DFT results

Crystal  Case  Theory  Remark  Result
SiH3N(CH3)2 on Co/Si-terminated CoSi(100) in the presence of preadsorbed PF3 (4.3 × 10¹⁴ cm⁻²)  1.17 nm² cell  rev-vdW-DF2  an adsorbed state may be short-lived  smallest bond length between Si of the adsorbate and Co of the surface 2.62 Å; smallest bond length between H of the adsorbate and Co of the surface 1.58 Å; maximum C-N bond length within the adsorbate 1.46 Å; d(N–Si) in the adsorbate 1.71 Å; maximum Si-H bond length within the adsorbate 1.66 Å
Hacac adsorbed on Ir(100)  Hacac: acetylacetone (enol)  RPBE//rev-vdW-DF2  the same calculation in rev-vdW-DF2 missed its lab check  adsorption energy E_ads (negative = bound) -0.37 eV; formation energy relative to CH4(g), H2O(g) and H2(g) 5.74 eV